DFT results

We ran DFT-PBE on orthorhombic MgGaAlO4 (space group Imma) (biaxial ε∥ = +1%, (001) plane) and found that its electron band mass is 0.32 m_e. When ZnCdSSe (space group Pm) (+2% uniaxial strain along [010], other dimensions held) is calculated with DFT-PBEsol, the electron band mass is 0.09 m_e. When monoclinic GeSi2N4 (space group Cc) (biaxial ε∥ = -3%, (001) plane) is calculated with DFT-PBE, the electron band mass is 0.61 m_e. When 3C-SiC (space group F-43m) (uniaxial strain ∥ [001]: -1%) is calculated with SCAN (remark: doubtful: the result may have an error that comes from the set-up or the analysis), the electron band mass is 0.29 m_e. Experimentally, unstrained SiC (3C, F-43m) has an electron mass of 0.32 m_e (conductivity). When NaAuBr2 (space group R-3m) is calculated with WC, the electron band mass is 0.24 m_e. We ran DFT (LDA) on trigonal Sc2GeSb2Se7 (space group P-3m1) and found that its electron band mass is 0.26 m_e. When Ti2Si3C5 (space group P3m1) (-0.5% uniaxial strain along [0001]) is calculated with DFT-PBEsol (remark: doubtful), the electron band mass is 0.90 m_e. When orthorhombic ordered Sn0.25Ge0.25Si0.5O2 (space group Imm2) (+1.5% axial strain along [010] at fixed cross-section) is calculated with DFT-r2SCAN, the electron band mass is 0.32 m_e. When beta-NbNO (biaxial ε∥ = -1.5%, (001) plane) is calculated with DFT-PBEsol, the electron band mass is 0.82 m_e. When rhombohedral PbBi2TiO6 (space group R3) (biaxial ε∥ = -1%, (0001) plane) is calculated with DFT (LDA), the electron band mass is 0.99 m_e. When 3R-GaSe (biaxial ε∥ = -2%, (0001) plane) is calculated with DFT-r2SCAN (remark: doubtful), the electron band mass is 0.33 m_e. When unstrained GaSe (phase not stated) is measured, the electron mass is 0.17 m_e (in the basal plane, direct-gap conduction band minimum). When orthorhombic ordered Ga0.75Al0.25P0.25As0.75 (space group Amm2) (uniaxial strain ∥ [010]: -0.8%) is calculated with DFT-PBE, the electron band mass is 0.06 m_e. When monoclinic Li2TiO3 (space group C2/c) is calculated with DFT-PBE, the electron band mass is 1.02 m_e. When BaPb2Sn3O9 (space group P4/mmm) is calculated with vdW-DF-cx, the electron band mass is 0.20 m_e. We ran DFT-r2SCAN on trigonal HfSi3C4 (space group P3m1) (at 5 GPa) (remark: doubtful) and found that its electron band mass is 0.82 m_e. We ran DFT-r2SCAN on tetragonal Ag2PdBr4 (space group P4/mmm) (fixed K2PdBr4 cell) and found that its electron band mass is 0.83 m_e. We ran TPSS on cubic CdSc2O4 (space group Fd-3m) and found that its electron band mass is 0.36 m_e. We ran DFT-PBEsol on orthorhombic ordered Ba0.5Sr0.5ZrO3 (space group Pmm2) (uniaxial strain ∥ [010]: -0.5%) and found that its electron band mass is 0.60 m_e. We ran DFT-r2SCAN on tetragonal In2BiSe4 (space group P4/nnc) and found that its electron band mass is 0.32 m_e. We ran DFT-PBEsol on rhombohedral Mg3Al2O6 (space group R3m) and found that its electron band mass is 0.34 m_e. When tetragonal AgLi3H8N4 (space group I-4) is calculated with DFT (LDA), the electron band mass is 0.51 m_e. We ran DFT-r2SCAN on tetragonal Ba2AlTaO6 (space group P4/mmm) (biaxial ε∥ = +2%, (001) plane) (remark: doubtful) and found that its electron band mass is 0.47 m_e. We ran LAK on Pb2ZrGeO6 (space group I4mm) (Amm2 order with 100% unlike pairs) and found that its electron band mass is 0.31 m_e. When orthorhombic SnSi5 (space group Cmc2_1) is calculated with DFT (LDA) (remark: doubtful: the gap is so narrow that the bands may be inverted), the electron band mass is 0.24 m_e.